formula	case	theory	remark	thermodynamic charge-state transition energy (0/-1) from the top of the germanium valence band [eV]
H_i close to the Ge(001)–GeO2 boundary	z = 0.3 Å into a-GeO2 (z = 0 at interface 2), nearest bonded atoms 1 O at q = +1 and 1 O at q = -1	HISS	one site in one model; a metastable level in HSE06; includes a wider rearrangement of the stack; the H stays a proton, with its electrons on the stack's own atoms; the same calculation in HSE06 missed its lab check	0.83